First-principles data

According to r2SCAN meta-GGA, Ga2O3 [P63/mmc] has a mean vibrational wavenumber of the Ga sublattice of 230 cm⁻¹ and a mean vibrational wavenumber of the O sublattice of 478 cm⁻¹.

At the r2SCAN meta-GGA level, Hf3GeO8 [I-42m] shows a mean vibrational wavenumber of the Hf sublattice of 159 cm⁻¹, a mean vibrational wavenumber of the Ge sublattice of 297 cm⁻¹ and a mean vibrational wavenumber of the O sublattice of 483 cm⁻¹.

According to r2SCAN meta-GGA, tetragonal PrZnSbO [P4/nmm, No. 129] has a mean vibrational wavenumber of the Pr sublattice of 126 cm⁻¹, a mean vibrational wavenumber of the Zn sublattice of 120 cm⁻¹, a mean vibrational wavenumber of the Sb sublattice of 110 cm⁻¹ and a mean vibrational wavenumber of the O sublattice of 374 cm⁻¹.

At the r2SCAN meta-GGA level, tetragonal AgCuIn2S4 [I-42m, No. 121] shows a mean vibrational wavenumber of the Ag sublattice of 70 cm⁻¹, a mean vibrational wavenumber of the Cu sublattice of 111 cm⁻¹, a mean vibrational wavenumber of the In sublattice of 121 cm⁻¹ and a mean vibrational wavenumber of the S sublattice of 255 cm⁻¹.

According to r2SCAN meta-GGA, hexagonal Y3AgSiS7 [P63, No. 173] has a mean vibrational wavenumber of the Ag sublattice of 115 cm⁻¹, a mean vibrational wavenumber of the Y sublattice of 128 cm⁻¹, a mean vibrational wavenumber of the Si sublattice of 394 cm⁻¹ and a mean vibrational wavenumber of the S sublattice of 247 cm⁻¹.

According to r2SCAN meta-GGA, triclinic GeAs2O7 [P-1, No. 2] has a mean vibrational wavenumber of the Ge sublattice of 277 cm⁻¹, a mean vibrational wavenumber of the As sublattice of 335 cm⁻¹ and a mean vibrational wavenumber of the O sublattice of 496 cm⁻¹.

According to r2SCAN meta-GGA, Ag(O2)F [C2221] has a mean vibrational wavenumber of the Ag sublattice of 94 cm⁻¹, a mean vibrational wavenumber of the O sublattice of 371 cm⁻¹ and a mean vibrational wavenumber of the F sublattice of 219 cm⁻¹.

At the r2SCAN meta-GGA level, tetragonal Sc3SnO [P4/mbm, No. 127] shows a mean vibrational wavenumber of the Sc sublattice of 205 cm⁻¹, a mean vibrational wavenumber of the Sn sublattice of 121 cm⁻¹ and a mean vibrational wavenumber of the O sublattice of 346 cm⁻¹.